Simulation summary

formula	symmetry	system	method	remark	ω_max(Γ) [cm^-1]
Cd6TeS5	Cm	-	rVV10	without LO-TO splitting	295
C6H4ClNO2	#1	-	rVV10	without LO-TO splitting	3136
Ta2NbSn2 intermetallic	#127	-	HSE	without LO-TO splitting	256
MgScSn2	P4/mmm	-	r²SCAN	without LO-TO splitting	222
ZrTaAg	P4/nmm	-	GGA-PBEsol	without LO-TO splitting	187
L21 ZrRu2Sn	-	ε_biax = +0.5% in the (001) plane	HSE	without LO-TO splitting	225
MgZn3Se2Te2	Amm2	-	GGA-PBEsol	without LO-TO splitting	289
Fe1 Nb1 O6 Pb1 Sr1	#216	-	PET-OMat-S (machine-learned potential)	not the ground state; without LO-TO splitting	872
Sc2GaAl3 intermetallic	#25	-	MACE-MPA-0 (machine-learned potential)	without LO-TO splitting	381
Al1 C1 Mo3 N1	#164	-	PET-OMAD-S (machine-learned potential)	doubtful: it relaxed to a cell whose proportions differ from the given one's by over 8%; without LO-TO splitting	698
chromium oxide (Cr6O)	#162	-	HSE	without LO-TO splitting	595
V4GaSn intermetallic	#123	at the lattice parameters of V4GaGe	GGA-PBEsol	without LO-TO splitting	370
RuPt	Pm-3m	-	PET-MAD-S 1.6 (machine-learned potential)	without LO-TO splitting	149
In2 Se1 Te1	#99	-	optB88-vdW	without LO-TO splitting	122
actinium gallium fluoride (AcGaF6)	#166	at 12 GPa	r²SCAN	without LO-TO splitting	648
NbV2Ga3 intermetallic	#12	-	r²SCAN	without LO-TO splitting	279
Pt2CoAl3 intermetallic	#123	uniaxially strained by +1.5% along [110]	GGA-PBEsol	without LO-TO splitting	347
Mg3Au2Cu intermetallic	#65	-	HSE	without LO-TO splitting	273
SrLa2Ga3 intermetallic	#123	-	r²SCAN	without LO-TO splitting	134
Hf2NiSi2	Immm	-	SevenNet-0 (machine-learned potential)	without LO-TO splitting	404
Y3Co2Zn intermetallic	#123	-	HSE	without LO-TO splitting	173
lanthanum silver silicide (LaAg4Si2)	#139	-	GGA-PBEsol	without LO-TO splitting	234
YCoAl2	Cmcm	-	HSE	without LO-TO splitting	345
Ag2 Hg1 S3 Se1 Sn1	#8	-	PET-OMAD-S+D3(BJ) (machine-learned potential)	without LO-TO splitting	337
strontium silver silicide (SrAg3Si2)	#191	-	SevenNet-0 (machine-learned potential)	without LO-TO splitting	270
Ge1 O4 Sr2	#139	-	PBEsol+D3(BJ)-ATM	without LO-TO splitting	633
F	#87	-	r²SCAN+D3(BJ)	without LO-TO splitting	1033
cesium rubidium selenide (CsRbSe2)	#26	at the lattice parameters of CsRbTe2	GGA-PBEsol	without LO-TO splitting	247
Ba2CuZnSn2 intermetallic	#187	-	GGA-PBEsol	without LO-TO splitting	183
TiWIrAl3 intermetallic	#38	-	SevenNet-0 (machine-learned potential)	without LO-TO splitting	296
Rh2In2Sn intermetallic	#164	ε_biax = -1.5% in the (0001) plane	SevenNet-l3i5 (machine-learned potential)	without LO-TO splitting	157
MgY2O4	Cmcm	-	MACE-MPA-0 (machine-learned potential)	without LO-TO splitting	567